{"formula": "MnFePdNi5", "sg": "P4/mmm", "xc": "PBEsol", "DOS within ~0.2 eV of EF [states/eV per atom]": 0.703, "spin polarization around the Fermi energy [%]": -38.85, "max. atomic spin moment ms [μB]": 3.450}
{"formula": "Mo2NbV", "sg": "P2/m, no. 10", "case": "at the lattice parameters of TaNbMo2", "xc": "PBEsol", "DOS within ~0.2 eV of EF [states/eV per atom]": 0.819, "avg. Fermi velocity vF [10⁵ m/s]": 4.778}
{"formula": "Co2Ni2Sr3Zr3", "sg": "Cm, no. 8", "xc": "PBEsol", "DOS within ~0.2 eV of EF [states/eV per atom]": 0.984}
{"formula": "CoNiSi4", "sg": "R-3m, no. 166", "case": "ε_[0001] = +4.5%, uniaxial", "xc": "PBE", "DOS within ~0.2 eV of EF [states/eV per atom]": 0.211, "ΔE vs. the undeformed cell [meV atom⁻¹]": 18.77, "uniaxial normal stress (compression negative) [GPa]": 8.957}
{"formula": "ZrRuPtSi2", "sg": "I-4m2", "xc": "PBEsol", "DOS within ~0.2 eV of EF [states/eV per atom]": 0.370}
{"formula": "Br2CoCrS2", "case": "two-dimensional crystal, under an in-plane biaxial strain of -0.5%", "xc": "PBE", "remark": "doubtful", "DOS within ~0.2 eV of EF [states/eV per atom]": 0.199, "spin polarization around the Fermi energy [%]": 43.57}
{"formula": "body-centered cubic Ba", "xc": "r2SCAN", "DOS within ~0.2 eV of EF [states/eV per atom]": 1.230}
{"formula": "Ca2CuO2Cl2", "sg": "I4/mmm", "case": "+2.4% biaxial strain in the (001) plane", "xc": "PBE+D4", "DOS within ~0.2 eV of EF [states/eV per atom]": 0.145}